Simulation summary

compound, space group, theory, color coordinate L*, redness (a*), b* coordinate in CIELAB colour space, chroma in the CIE L*a*b* colour space
La3Pd4Zn4, C2/m, r2SCAN meta-GGA, 79, 5, 8, 9
GaIn2Pd8, Immm, r2SCAN meta-GGA, 82, 1, 5, 5
Y6PTe3Se2, C2/m, r2SCAN+rVV10, 60, 9, 14, 17
SnPd6Sb2, P-62m, r2SCAN meta-GGA, 79, -1, 10, 10
TmRu2Ge2, I4/mmm, r2SCAN meta-GGA, 72, 2, 3, 4
Ga12ZnAg3, P4/mmm, r2SCAN meta-GGA, 95, 0.00, 0.00, 0.00
Zn8HfSc2, C2/m, r2SCAN meta-GGA, 79, 0.00, 2, 2
Ni5B2P, I4/mcm, r2SCAN meta-GGA, 76, 1, 9, 9
CuPt14Mo, P4/mmm, r2SCAN meta-GGA, 89, 0.00, 3, 3
Ga6HfMg, P4/mmm, r2SCAN meta-GGA, 89, -1, 3, 3
RhSc2Si3, Cm, r2SCAN meta-GGA, 78, 1, 2, 3
Zr2As2TeS, Imm2, r2SCAN meta-GGA, 72, -1, 3, 3
Y2Ir2Sn, C2/c, r2SCAN meta-GGA, 74, 1, 1, 2
PbPt2Ac, Pmma, r2SCAN meta-GGA, 78, 4, 6, 7
AuAg5La6, Cmmm, r2SCAN meta-GGA, 79, -9, 8, 12
InMgLi2, Fm-3m, r2SCAN meta-GGA, 86, -9, -6, 11
Pt2IrRh2, Immm, r2SCAN meta-GGA, 92, 0.00, 2, 2
V5Mn4Ir, P4/mmm, r2SCAN meta-GGA, 76, 2, 1, 2
Ga3Au4Sr2Ge, P-4m2, r2SCAN meta-GGA, 86, -1, 4, 4
Cs3Ag2CdBr9, P-3m1, r2SCAN+rVV10, 21, 31, -12, 33
Ga2La4Si5, P2/m, r2SCAN meta-GGA, 76, 2, 3, 3
Zr5Sb3N, P63/mcm, r2SCAN meta-GGA, 76, 4, 1, 4
4H-Au, P63/mmc, r2SCAN meta-GGA, 81, 16, 7, 17
NiMgSb, Pnma, r2SCAN meta-GGA, 72, -8, -1, 8
Cu2CoO4, Fd-3m, r2SCAN+U, 72, -1, 1, 2
BiAu4Y, F-43m, r2SCAN meta-GGA, 83, -2, 6, 6
CuRh2La2, C2/c, r2SCAN meta-GGA, 77, 0.00, 0.00, 0.00
Ir2Zr5, C2/c, r2SCAN meta-GGA, 78, 0.00, 6, 6
NiVZr2, P4/mmm, r2SCAN meta-GGA, 79, 1, 9, 9
PtFe3Ti4, P4/mmm, r2SCAN meta-GGA, 76, 1, 5, 5
SrIr2Sn2, I4/mmm, r2SCAN meta-GGA, 78, -3, 3, 4
ZnTi5, P-62m, r2SCAN meta-GGA, 80, -1, 2, 2